Calculated properties

Calculations on a P interstitial defect in baddeleyite (zirconia) (Δμi = 0 for all elements, relative to the elemental phases) with r²SCAN with HSE06 band edges (remark: a lower state may be missing; not checked against measurements) yield a defect formation energy with EF halfway between the VBM and CBM of 2.44 eV and a stable charge state q at midgap EF of 3 e.

Calculations on Sn on Ga's site in zinc-blende GaSb (space group F-43m) (with the pure elements as reservoirs) with rev-vdW-DF2 with HSE06 band edges (remark: an unsure finite-size correction; not checked against measurements) yield a defect formation energy with EF halfway between the VBM and CBM of 0.80 eV and a stable charge state q at midgap EF of 1 e.

With HSE06, we obtain for a Sb-on-P substitution in indium phosphide (InP) (Δμi = 0 for all elements, relative to the elemental phases) (remark: not checked against measurements) a defect formation energy with EF halfway between the VBM and CBM of 0.67 eV, a stable charge state q at midgap EF of 0.00 e and a formation energy (charge 0, Fermi level at VBM) of 0.67 eV.

Calculations on a Zr-on-Ga substitution in ordered Ga0.125Al0.875N (space group No. 8) (chemically ordered alloy, elemental reservoirs (Δμi = 0 for all species)) with HSE06 (remark: a lower state may be missing; a hybrid suits this metal reservoir poorly; not checked against measurements) yield a defect formation energy with EF halfway between the VBM and CBM of -1.07 eV, a stable charge state q at midgap EF of 1 e, a formation energy (charge +1, Fermi level at VBM) of -3.68 eV, a formation energy (charge 0, Fermi level at VBM) of 0.87 eV and a formation energy (charge -1, Fermi level at VBM) of 6.05 eV.

With HSE06, we obtain for a Fe-on-Si substitution in ordered Ge0.25Si0.75 (space group No. 115) (chemically ordered alloy, 2g lattice site, coordination shell of 2 Si and 2 Ge with mean radius 2.38 Å, atoms exchanged with the pure elemental phases) (remark: a hybrid suits this metal reservoir poorly; not checked against measurements) a defect formation energy with EF halfway between the VBM and CBM of 2.24 eV, a stable charge state q at midgap EF of -1 e, a formation energy (charge 0, Fermi level at VBM) of 2.35 eV and a formation energy (charge -1, Fermi level at VBM) of 2.70 eV.

Calculations on a Cl-on-O substitution in paratellurite (tellurium dioxide) (Δμi = 0 for all elements, relative to the elemental phases) with rev-vdW-DF2 with HSE06 band edges (remark: not checked against measurements) yield a defect formation energy with EF halfway between the VBM and CBM of 1.56 eV and a stable charge state q at midgap EF of 1 e.

With r²SCAN with HSE06 band edges, we obtain for a Ta-on-C substitution in 4H-silicon carbide (site 2a, first shell 4 × Si at 1.89 Å on average, μi = μi(elemental)) (remark: not converged with the cell's size; not checked against measurements) a defect formation energy with EF halfway between the VBM and CBM of 8.75 eV and a stable charge state q at midgap EF of 1 e.

Calculations on a Zn interstitial defect in cubic strontium titanate (Δμi = 0 for all elements, relative to the elemental phases) with r²SCAN with HSE06 band edges (remark: a lower state may be missing; not checked against measurements) yield a defect formation energy with EF halfway between the VBM and CBM of 1.92 eV and a stable charge state q at midgap EF of 2 e.

Calculations on a Ga-on-Cu substitution in cuprite (cuprous oxide) (Δμi = 0 for all elements, relative to the elemental phases) with HSE06 (remark: not checked against measurements) yield a defect formation energy with EF halfway between the VBM and CBM of 0.59 eV, a stable charge state q at midgap EF of 0.00 e, a formation energy (charge +1, Fermi level at VBM) of -0.18 eV and a formation energy (charge 0, Fermi level at VBM) of 0.59 eV.

Calculations on a Mo-on-W substitution in 2H-tungsten disulfide (Δμi = 0 for all elements, relative to the elemental phases) with r²SCAN+rVV10 with HSE06 band edges (remark: not checked against measurements) yield a defect formation energy with EF halfway between the VBM and CBM of -0.25 eV and a stable charge state q at midgap EF of 0.00 e.

With r²SCAN+rVV10 with HSE06 band edges, we obtain for a C-on-S substitution in rhombohedral molybdenum disulfide (site 3a, first shell 3 × Mo at 2.40 Å on average, μi = μi(elemental)) (remark: not checked against measurements) a defect formation energy with EF halfway between the VBM and CBM of 3.84 eV and a stable charge state q at midgap EF of -1 e.

Calculations on a Cr interstitial defect in tetragonal barium titanate (space group No. 99) (Δμi = 0 for all elements, relative to the elemental phases) with r²SCAN with HSE06 band edges (remark: the perfect host is probably unstable at 0 K; a lower state may be missing; not checked against measurements) yield a defect formation energy with EF halfway between the VBM and CBM of 0.38 eV and a stable charge state q at midgap EF of 2 e.

Calculations on interstitial Na in wurtzite CdSe (space group P63mc) (with the pure elements as reservoirs) with r²SCAN+rVV10 with HSE06 band edges (remark: a lower state may be missing; not checked against measurements) yield a defect formation energy with EF halfway between the VBM and CBM of -1.54 eV and a stable charge state q at midgap EF of 1 e.

With r²SCAN with HSE06 band edges, we obtain for interstitial Cl in α-Ga2O3 (space group R-3c) (with the pure elements as reservoirs) (remark: a lower state may be missing; not checked against measurements) a defect formation energy with EF halfway between the VBM and CBM of 6.18 eV and a stable charge state q at midgap EF of 1 e.

With rev-vdW-DF2 with HSE06 band edges, we obtain for Br on As's site in zinc-blende GaAs (space group F-43m) (with the pure elements as reservoirs) (remark: not checked against measurements) a defect formation energy with EF halfway between the VBM and CBM of 1.21 eV and a stable charge state q at midgap EF of 2 e.

With r²SCAN+rVV10 with HSE06 band edges, we obtain for a Cr interstitial defect in indium arsenide (InAs) (Δμi = 0 for all elements, relative to the elemental phases) (remark: a lower state may be missing; not checked against measurements) a defect formation energy with EF halfway between the VBM and CBM of 0.93 eV and a stable charge state q at midgap EF of 1 e.